r2SCAN gives SrAu3 (space group Pnma) a mean Bader basin volume V_Bader of Sr of 18.7 Å³ and a mean Bader basin volume V_Bader of Au of 24.4 Å³. r2SCAN+rVV10 predicts that PtCrTe4 (space group P2/m) has a log-log slope of magnetic moment versus volume of 0.35 and a bulk modulus (K) of 42.5 GPa. r2SCAN gives La3 Sn5 Tl2 (space group Cmmm) an interband contribution to ε2 at 3 eV of 13 and an interband contribution to ε2 at 5 eV of 7.1. r2SCAN+rVV10 gives C12H11NO7 (space group P-1) a N-site Vzz of -2.58 ×10²¹ V/m², a N-site field-gradient asymmetry parameter of 0.03, an absolute value of eQV_zz/h at the nitrogen nucleus of 1.27 MHz and a highest nuclear quadrupole resonance frequency of nitrogen of 0.964 MHz. r2SCAN+U predicts that Ba1 Cr1 F4 (space group C2/m) has a second-order elastic constant C44 of 25.0 GPa, a second-order elastic constant C55 of 29.2 GPa, a second-order elastic constant C66 of 16.6 GPa, a second-order elastic constant C15 of 18.4 GPa, a second-order elastic constant C25 of -4.1 GPa and a second-order elastic constant C35 of 21.5 GPa. r2SCAN+U predicts that Ca1 Mn2 O6 Sr1 (space group Cmmm) has an absolute value of eQV_zz/h at the calcium nucleus of 2.78 MHz, a highest nuclear quadrupole resonance frequency of calcium of 0.592 MHz, a Mn-site Vzz of -1.33 ×10²¹ V/m², a Mn-site field-gradient asymmetry parameter of 0.22, an absolute value of eQV_zz/h at the manganese nucleus of 10.6 MHz and a highest nuclear quadrupole resonance frequency of manganese of 3.16 MHz. r2SCAN+rVV10 shifted to the HSE06 gap predicts that Hg1 P1 S4 Tl1 (space group P21/m) has a theoretical offset of the absorption onset above the band gap of 0.48 eV, a direct-transition absorption onset at α = 10 × 10⁴ cm⁻¹ of 3.09 eV, a linear absorption coefficient (direct transitions, 589 nm) of 0.00 per μm and a limiting efficiency of a 0.5-micrometre-thick solar cell based on the direct absorption spectrum of 10.3 %. r2SCAN gives LiEuW2O8 (space group P2/c) a magnetic moment per atom of 0.50 Bohr magnetons per atom.